## BiScSb<sub>2</sub>Se<sub>6</sub> [No. 8], sheet, 2L
DFT-LDA results
electron effective mass: 0.20 mₑ

## VFr<sub>2</sub>OF<sub>5</sub> [No. 107]
HSE06 hybrid DFT results
calculated largest eigenvalue gap in the neighborhood of the Fermi level: 4.838 eV
calculated highest occupied to lowest unoccupied eigenvalue gap: 4.838 eV

## WC-type WN, substitutional Sr impurity at the W site (Sr<sub>W</sub>), 1 of 18 replaced
vdW-DF2 results
density of states N(E) averaged over approximately E<sub>F</sub> ± 0.4 eV: 0.385 states/eV per atom

## V<sub>2</sub>Hg<sub>2</sub>O<sub>7</sub> [No. 12]
WC results
calculated band-gap energy: 1.68 eV

## CuAgScY, (110) film, ~10 Å thick, outermost Y replaced by Lu
MGGAC results
work function φ: 3.59 eV

## TlK<sub>2</sub>Br<sub>3</sub> [No. 71], (010) slab, t<sub>film</sub> = 6.5 Å
r2SCAN meta-GGA results
electron affinity (EA): 1.26 eV

## GaIn<sub>2</sub>Sc<sub>5</sub>N<sub>8</sub> [No. 8], substitutional O impurity at the N site (O<sub>N</sub>) (site 7 of 8), 1 of 32 replaced
DFT-LDA results
calculated largest eigenvalue gap in the neighborhood of the Fermi level: 1.159 eV
calculated highest occupied to lowest unoccupied eigenvalue gap: 0.000 eV

## Na2MgSnSe4 [I-4], (100) surface, 6.9 Å film
DFT (PBEsol) results
valence band maximum below the vacuum level: 5.75 eV

## Mo<sub>2</sub>W<sub>2</sub>SSe<sub>7</sub> [No. 156], substitutional Fe impurity at the W site (Fe<sub>W</sub>) (site 2 of 2), 1 of 6 replaced
HSEsol results
net spin magnetic moment per cell: 2 μB
largest atomic spin magnetic moment: 3.129 μB

## PdSn, (110) film, about 10 Å thick
HISS results
work function φ: 4.56 eV

## PdCs<sub>2</sub>Se<sub>2</sub> [No. 55]
vdW-DF3-opt1 results
cell volume per atom: 31.3 Å3/atom

## Al<sub>2</sub>Ga<sub>3</sub>N<sub>2</sub>As<sub>3</sub> [No. 8], neutral native As interstitial (As<sub>i</sub>), 40 atoms per supercell
optB86b-vdW results
net spin magnetic moment per cell: 0.932 μB
largest atomic spin magnetic moment: 0.185 μB

## CoAsTe [No. 198]
r2SCAN meta-GGA results
unit-cell parameter a: 5.989 Å

## BiPdYb [No. 216]
r2SCAN meta-GGA results
cell volume per atom: 25.1 Å3/atom

## NbAlCN [No. 156], substitutional Cl impurity at the C site (Cl<sub>C</sub>), 1 of 9 replaced
HSE06 hybrid DFT results
ΔE<sub>sub</sub>: -0.54 eV

## Al<sub>5</sub>Ni<sub>4</sub>Rh [No. 123], (110) slab, t<sub>film</sub> = 8.2 Å
HSE03 results
calculated band-gap energy: 0.00 eV

## RhAsP [No. 1], neutral H interstitial defect (H<sub>i</sub>), 36 atoms per supercell
r2SCAN meta-GGA results
maximum displacement of a host atom from its unrelaxed position: 0.170 Å

## Zr<sub>2</sub>Hf<sub>2</sub>S<sub>7</sub>Se [No. 8], sheet, 2L
HSE12 results
remark: doubtful: the k-mesh, or the interpolation on it, may be too coarse
calculated band-gap energy: 2.02 eV

## Al<sub>8</sub>Ni<sub>4</sub>Ca [No. 12], neutral Ca on the Ni site (Ca<sub>Ni</sub>), 26 atoms per supercell
r2SCAN meta-GGA results
average nearest-neighbor outward relaxation at the defect site: 0.164 Å
maximum displacement of a host atom from its unrelaxed position: 0.222 Å

## InCuSiTe<sub>4</sub> [No. 82], substitutional Co impurity at the Cu site (Co<sub>Cu</sub>), 1 of 5 replaced
GAM results
remark: doubtful: it includes the strain energy of another functional's geometry
ΔE<sub>sub</sub>: 1.13 eV

## Fe<sub>4</sub>Mn [No. 166], substitutional Zn impurity at the Mn site (Zn<sub>Mn</sub>), 1 of 7 replaced
DFT (PBEsol) results
density of states N(E) averaged over approximately E<sub>F</sub> ± 0.4 eV: 1.095 states/eV per atom
spin polarisation in the vicinity of the Fermi level: 38.59 %
net spin magnetic moment per cell: 62.86 μB
largest atomic spin magnetic moment: 2.157 μB

## CrCu<sub>2</sub>S<sub>4</sub>, substitutional Au impurity at the Cu site (Au<sub>Cu</sub>) in a sheet, 1 of 8 replaced
DFT (PBEsol) results
calculated largest eigenvalue gap in the neighborhood of the Fermi level: 0.234 eV
calculated highest occupied to lowest unoccupied eigenvalue gap: 0.234 eV

## CdHg3Ge2Te8 [C2]
HSE06 hybrid DFT results
calculated band-gap energy: 1.32 eV

## La<sub>3</sub>As<sub>2</sub>S [No. 164], (10-10) slab, t<sub>film</sub> = 11.1 Å
r2SCAN+SOC results
density of states N(E) averaged over approximately E<sub>F</sub> ± 0.2 eV: 0.612 states/eV per atom

## RbNbCl6 [R-3m]
r2SCAN meta-GGA results
cell volume per atom: 29.3 Å3/atom

## ReTe<sub>2</sub> [No. 205], (001) slab, t<sub>film</sub> = 13.1 Å
rVV10 results
work function φ: 4.72 eV

## Na5PuO6 [C2/m], S substituting for O (site 1 of 2), 1 in 18
rVV10+U results
calculated largest eigenvalue gap in the neighborhood of the Fermi level: 1.419 eV
calculated highest occupied to lowest unoccupied eigenvalue gap: 1.419 eV

## TiZr<sub>2</sub>S<sub>6</sub> [No. 164], neutral Zr on the Ti site (Zr<sub>Ti</sub>), 36-atom simulation cell, with respect to the elemental phases
BEEF-vdW results
remark: doubtful: it includes the strain energy of another functional's geometry
formation energy E<sub>f</sub>: -0.90 eV

## ordered W<sub>0.2</sub>Mo<sub>0.8</sub>Ge<sub>2</sub> [No. 69], (001) slab, t<sub>film</sub> = 11.7 Å
DFT (PBEsol) results
density of states N(E) averaged over approximately E<sub>F</sub> ± 0.2 eV: 0.662 states/eV per atom

## ScV2Ga4 [I4/mmm], neutral Ga-on-Sc antisite, 28-atom cell, from the pure elements
r2SCAN meta-GGA results
formation energy E<sub>f</sub>: 3.23 eV

## SrAsH [No. 11]
r2SCAN meta-GGA results
unit-cell parameter a: 4.380 Å
cell length b: 4.777 Å
cell parameter along the c axis: 6.472 Å

## Ti<sub>4</sub>Pb<sub>2</sub>O<sub>9</sub>Cl<sub>2</sub> [No. 12]
SevenNet-0 (machine-learned potential) results
cell volume per atom: 16.2 Å3/atom